HSE06@PBE predicts that the point defect Ga$_{\mathrm{In}}$[0] (site 1 of 2) in trigonal In$_{2}$GaAl$_{3}$N$_{6}$ in No. 156 (36-atom cell) has a theoretical widest gap near the Fermi level of 1.971 eV and a theoretical gap between filled and empty levels of 1.971 eV.